DFT results

[r2SCAN meta-GGA] ScCu2P2 (P-3m1): energy released in the reaction with solid sulfur = 1.48 eV per S atom, first-step sulfur uptake by weight of starting material = 20.6 %
[r2SCAN+U] α-vanadium pentoxide (Pmmn): net magnetic moment μ = 0.0 μB/atom
[r2SCAN meta-GGA] Nb3GaSi (Cmmm): volume per atom = 16 A^3/atom
[r2SCAN meta-GGA] yttrium sulfide (Pnma): ΔEf = -2.4 eV per atom [expt.: Y2S3 (P21/m): formation enthalpy -1180 kJ/mol (298 K)]
[r2SCAN meta-GGA] Ga7Li2 (Cm): calculated density = 4.92 g/cm³, energy above the lowest-energy combination of other phases = -28 meV atom⁻¹, cohesion energy = 2.79 eV per atom
[r2SCAN meta-GGA] Ba3P14 (P2_1/c): calculated density = 3.18 g/cm³, energy above the lowest-energy combination of other phases = -19 meV atom⁻¹, cohesion energy = 3.78 eV per atom
[PBEsol+DMFT at 600 K with a fixed double counting, paramagnetic] FePSc (Pnma): DMFT spectral gap in the paramagnetic state = 0.0 eV, mass enhancement m*/m from DFT+DMFT = 2.93, DMFT electronic specific heat coefficient per formula unit = 33.1 mJ/(mol K²), largest equal-time local moment along one axis in DMFT = 2.11 Bohr magnetons, largest long-lived local moment along one axis in paramagnetic DMFT = 1.39 Bohr magnetons
[derived from G₀W₀@HSE06] Cl3CsCu2 (Cmcm): G0W0 correction to the HSE06 band gap = 0.56 eV
[r2SCAN meta-GGA] FeGe2Mn (P2_1): calculated density = 7.78 g/cm³, energy above the lowest-energy combination of other phases = 136 meV atom⁻¹, cohesion energy = 3.89 eV per atom, electronic DOS g(EF) = 0.45 per eV per atom
[r2SCAN meta-GGA] CoInMn2(101) slab (Imm2): surface energy = 1.4 J/m²
[a learned potential, harmonic, on a structure that the potential relaxed and DFT didn't] AsBeNaO4 (I-4): lowest Γ-point optical phonon frequency from a machine-learned potential (negative if imaginary) = 136 1/cm, ω_max(Γ) (MLIP, no LO-TO splitting) = 921 1/cm, MLIP-predicted frequency of the softest cell-doubling mode (negative for an unstable mode) = 46 1/cm, largest imaginary phonon frequency from a machine-learning potential (given as negative, 0 if none) = 0 1/cm, maximum phonon frequency (machine-learning potential) = 1029 1/cm, average phonon frequency from a machine-learning interatomic potential = 462 1/cm
[r2SCAN meta-GGA] FeS8Ti4(42-3) slab (C2/m): workfunction = 5.1 eV
[r2SCAN meta-GGA] Ti6Fe7Al17 (Fm-3m): calculated density = 4.45 g/cm³, cohesion energy = 4.44 eV per atom, electronic DOS g(EF) = 0.397 per eV per atom
[the RPA on the bulk modulus (on r2SCAN's orbitals)] Al4As4SeZn (R3m): bulk modulus K calculated within the RPA = 72.3 GPa
[r2SCAN+rVV10] Au2ClI3 (P-1): net magnetic moment μ = 0.0 μB/atom
[DD-RSH-CAM with spin-orbit coupling] As4BeSn2Zn (I-4): computed difference between the lowest direct and fundamental band gaps (E_dir − Eg) in DD-RSH-CAM = 0.00 eV